According to PBEsol on r2SCAN geometries, an extra Ga atom in fluorosilicate glass (SiOF) with 7% F (charge +1, mean over cells) (remark: not checked against measurements; the glass is a bond-switching model; a lower path may be missing) has a barrier to migrate 10 Å from its lowest site of 0.66 eV.
According to HSE06 on r2SCAN geometries, an extra Al atom in hydrogenated amorphous silicon nitride (SiN:H) with 20% H (charge +1, mean over cells) (remark: not checked against measurements; the glass is a bond-switching model; may be too low, as a lower state was found; a lower path may be missing; the guest binds to a flaw of the glass in some cells) has a barrier to migrate 10 Å from its lowest site of 3.61 eV.
At the HSE06 on r2SCAN geometries level, one Sr atom dissolved in the fluorosilicate dielectric (SiOF) with 7% F (charge state +2, averaged over cells) (remark: not checked against measurements; the glass is a bond-switching model) shows a barrier to migrate 10 Å from its lowest site of 0.89 eV.
According to DD-PBE0 on r2SCAN geometries, amorphous InGaZnO4 with one added K atom (charge state +1, averaged over cells) (remark: not checked against measurements; a learned potential made the glass; a lower path may be missing) has a barrier to migrate 10 Å from its lowest site of 3.09 eV.
According to HSE06 on r2SCAN geometries, amorphous AlN with one added Li atom (charge state +1, averaged over cells) (remark: not checked against measurements; a learned potential made the glass) has a barrier to migrate 10 Å from its lowest site of 1.95 eV.
At the DFT (r2SCAN) level, amorphous As2Se3 with one added Cu atom (charge state +1, averaged over cells) (remark: this method missed its lab check; a learned potential made the glass; the guest binds to a flaw of the glass in some cells) shows a barrier to migrate 10 Å from its lowest site of 0.79 eV.
At the HSE06 on r2SCAN geometries level, amorphous Al2O3 with one added Ge atom (charge state +2, averaged over cells) (remark: not checked against measurements; a learned potential made the glass; a lower path may be missing; a saddle is unconfirmed) shows a barrier to migrate 10 Å from its lowest site of 3.59 eV.
According to DFT (r2SCAN), Mo_i in a-SiOCN:H (11% H) (charge state 0, averaged over cells) (remark: not checked against measurements; the glass is a bond-switching model; a lower path may be missing; an electronic state is unsure) has a barrier to migrate 10 Å from its lowest site of 2.81 eV.
According to DFT (r2SCAN), one additional La atom in an sp²-bonded amorphous BN network (charge state +1, averaged over cells) (remark: not checked against measurements; the glass is a bond-switching model; charge or spin leaves the guest in some cells; a lower path may be missing) has a barrier to migrate 10 Å from its lowest site of 4.02 eV.
At the PBEsol on r2SCAN geometries level, amorphous HfO2 with one added Co atom (charge state 0, averaged over cells) (remark: not checked against measurements; a learned potential made the glass; an electronic state is unsure; a lower path may be missing) shows a barrier to migrate 10 Å from its lowest site of 1.84 eV.
At the r2SCAN+rVV10 on r2SCAN geometries level, an extra Ru atom in amorphous ZrO2 (charge 0, mean over cells) (remark: not checked against measurements; a learned potential made the glass; an electronic state is unsure) shows a barrier to migrate 10 Å from its lowest site of 2.47 eV.
At the DD-PBE0 on r2SCAN geometries level, an extra Li atom in amorphous Si2N2O (charge 0, mean over cells) (remark: not checked against measurements; a learned potential made the glass; charge or spin leaves the guest in some cells; the guest binds to a flaw of the glass in some cells) shows a barrier to migrate 10 Å from its lowest site of 1.51 eV.